Simulation summary

formula  system  functional  remark  result
one Sb atom replacing one Sc atom 2.6 Å under the Sc-terminated (010) face of ScSi  in the c < a < b setting  BEEF-vdW on rescaled rev-vdW-DF2 geometries  the same calculation in rev-vdW-DF2 missed its lab check on pure metals  substitution energy of Sb for Sc (Sb referenced to gas-phase SbH3 minus 3/2 H2, Sc to solid Sc) 1.76 eV; segregation energy E_seg with respect to the same type of site at a depth of 4.8 Å (negative if this site is favoured) -0.21 eV
substitutional manganese impurity on a host site 3.9 Å below the stepped (10-15) face of ruthenium  -  BEEF-vdW on rescaled rev-vdW-DF2 geometries  the same calculation in rev-vdW-DF2 missed its lab check on pure metals  substitution energy relative to an isolated Mn atom and bulk Ru -3.34 eV
Pd in place of one Si atom 0.4 Å below the Si-terminated NbSi2(10-12) surface  -  BEEF-vdW on rescaled rev-vdW-DF2 geometries  the same calculation in rev-vdW-DF2 missed its lab check on pure metals  reaction energy ΔE for host + Pd(s) → Pd-substituted host + Si(s) 0.45 eV; segregation energy E_seg with respect to the same type of site at a depth of 4.1 Å (negative if this site is favoured) -1.09 eV
niobium in place of an palladium atom in amorphous Pd80Si20  site-averaged  PBEsol on r²SCAN geometries  not checked against measurements; a learned potential made the glass  formation energy of the substitutional atom, bulk Nb and Pd references -0.04 eV
niobium in place of an tungsten atom in amorphous Ni55W45  site-averaged  r2SCAN  not checked against measurements; a learned potential made the glass; only 1 site gave a value  formation energy of the substitutional atom, bulk Nb and W references -0.55 eV
ε-TaN(10-11), N-terminated, with one N at 4.8 Å depth replaced by Mo  Mo displaced from the lattice site after relaxation  rev-vdW-DF2  this method missed its lab check on pure metals; metastable, as a structure with a displaced host atom lies over 1 eV lower  substitution energy of Mo for N, Mo from solid Mo, N returned to gaseous NH3 minus 3/2 H2 8.99 eV
H in place of one Si atom in the top plane of the Si/Ti-terminated TiSi(210) surface  axes b < c < a, H sits at the side of the vacancy, whose formation is included  BEEF-vdW on rescaled rev-vdW-DF2 geometries  the same calculation in rev-vdW-DF2 missed its lab check on pure metals  substitutional formation energy of H on the Si site relative to ½ H2(g) and bulk Si 1.65 eV; segregation energy E_seg with respect to the same type of site at a depth of 5.0 Å (negative if this site is favoured) -0.35 eV
one Zr atom filling a single Ti vacancy 1.3 Å beneath the Al-terminated (110) facet of Al3Ti  -  RPBE on rescaled rev-vdW-DF2 geometries  the same calculation in rev-vdW-DF2 missed its lab check on pure metals  reaction energy ΔE for host + Zr(s) → Zr-substituted host + Ti(s) -0.16 eV; segregation energy E_seg with respect to the same type of site at a depth of 4.0 Å (negative if this site is favoured) -0.04 eV